Calculated properties

α-Zr
functional: GGA-PBEsol
lowest zone-center optical phonon frequency (negative if imaginary): 67.77 cm⁻¹

BAl3Sb2As2 in Amm2
functional: r²SCAN+D3(BJ)
lowest zone-center optical phonon frequency (negative if imaginary): 50.89 cm⁻¹

2H-CuInO2 in P63/mmc, -3.6% biaxial strain in the (0001) plane
functional: MACE-MPA-0 (machine-learned potential)
lowest zone-center optical phonon frequency (negative if imaginary): 37.88 cm⁻¹

SnGeS2 in P4/mmm
functional: MACE-MPA-0 (machine-learned potential)
lowest zone-center optical phonon frequency (negative if imaginary): -134.5 cm⁻¹

CdI2-type MgCl₂, (0001) in-plane biaxial strain of +1%
functional: rVV10
lowest zone-center optical phonon frequency (negative if imaginary): 153.0 cm⁻¹

sodium fluoride (Na₂F) in P3̄m1
functional: PBE+SOC
lowest zone-center optical phonon frequency (negative if imaginary): 89.31 cm⁻¹

PbF2 in Fm-3m, +4.5% shear strain between [110] and [001]
functional: r²SCAN
lowest zone-center optical phonon frequency (negative if imaginary): 94.10 cm⁻¹
⟨ε_∞⟩: 3.178
isotropically averaged refractive index n(λ → ∞): 1.783
experiment: unstrained PbF2 (cubic, Fm-3m): refractive index 1.7649 (single crystal, at 600 nm); unstrained PbF2 (fluorite, Fm-3m): electronic permittivity 2.9 (approximate value)

strontium lead hafnium sulfide (SrPbHf₂S₆) in Amm2
functional: MACE-MPA-0 (machine-learned potential)
lowest zone-center optical phonon frequency (negative if imaginary): 19.68 cm⁻¹

lead tin oxide (PbSnO₃) in Amm2, (010) in-plane biaxial strain of +2.25%
functional: DFT-LDA
lowest zone-center optical phonon frequency (negative if imaginary): -81.21 cm⁻¹

tantalum vanadium oxide (TaVO₄) in Pmn2₁
functional: SevenNet-0 (machine-learned potential)
lowest zone-center optical phonon frequency (negative if imaginary): 53.80 cm⁻¹

HgCdSeTe in P3m1
functional: GGA-PBE
lowest zone-center optical phonon frequency (negative if imaginary): 22.54 cm⁻¹

Cd₃S₂Te in P3m1
functional: vdW-DF
lowest zone-center optical phonon frequency (negative if imaginary): 27.11 cm⁻¹

Pt₈Ge₃Si in P6̄m2
functional: MACE-MPA-0 (machine-learned potential)
lowest zone-center optical phonon frequency (negative if imaginary): -112.5 cm⁻¹

Ge₂CO₂ in I4̄m2, -3% equibiaxial strain in (001), other strain components zero
functional: PBE+D3(BJ)
lowest zone-center optical phonon frequency (negative if imaginary): 169.0 cm⁻¹
⟨ε_∞⟩: 4.922
isotropically averaged refractive index n(λ → ∞): 2.219

scandium aluminum nitride (ScAl₃N₄) in Pm3̄m
functional: PW91
lowest zone-center optical phonon frequency (negative if imaginary): 248.9 cm⁻¹
⟨ε_∞⟩: 6.579
isotropically averaged refractive index n(λ → ∞): 2.565
birefringence Δn (n_e − n_o): 0.000

hcp Hf in P63/mmc
functional: GGA-PBEsol
lowest zone-center optical phonon frequency (negative if imaginary): 78.43 cm⁻¹

indium aluminum phosphide (InAlP₂) in P4̄m2, -1% [001] uniaxial strain
functional: MACE-MPA-0 (machine-learned potential)
lowest zone-center optical phonon frequency (negative if imaginary): 110.1 cm⁻¹

GaAlNP in Pmm2
functional: GGA-PBE
lowest zone-center optical phonon frequency (negative if imaginary): 148.0 cm⁻¹

GeSi₃ in P3m1, +2% equibiaxial strain in (101̄0), other strain components zero
functional: SevenNet-0 (machine-learned potential)
lowest zone-center optical phonon frequency (negative if imaginary): 115.0 cm⁻¹

intermetallic Ta₂ZnSn in Pmmm
functional: GGA-PBE
lowest zone-center optical phonon frequency (negative if imaginary): -45.99 cm⁻¹

ZrSiC₂ in P6₃mc
functional: r²SCAN
lowest zone-center optical phonon frequency (negative if imaginary): 18.92 cm⁻¹
⟨ε_∞⟩: 12.21
isotropically averaged refractive index n(λ → ∞): 3.494

indium gallium phosphide (InGaP₂) in P3m1
functional: GGA-PBEsol
lowest zone-center optical phonon frequency (negative if imaginary): 59.69 cm⁻¹

Hg2MgSTe2 in Imm2, -1% uniaxial strain along [100]
functional: GGA-PBEsol
lowest zone-center optical phonon frequency (negative if imaginary): 12.46 cm⁻¹

wurtzite ZnS in P6₃mc, +1.6% [112̄0] uniaxial strain
functional: Stillinger-Weber (force field)
lowest zone-center optical phonon frequency (negative if imaginary): 84.88 cm⁻¹